At the PBEsol level, Zn substituting for Ge in A15 Mo3Ge (Pm-3n) (1 in 8) shows a ΔE_sub of 0.50 eV.
At the optB88-vdW level, Sn substituting for Si (site 4 of 4) in WSi4C5 (R3m) (1 in 16) (remark: doubtful: it includes the strain energy of another functional's geometry) shows a ΔE_sub of 2.93 eV.
According to r2SCAN, a Zn-for-As substitution (Zn_As) in AlAg2AsS4 (P1, no. 1) (1-in-4 replacement) has a ΔE_sub of -1.62 eV.
At the HSE06 level, P substituting for S in TiS2 (I41/amd) (1 in 32) (remark: doubtful: the cell isn't fully relaxed) shows a ΔE_sub of 2.48 eV.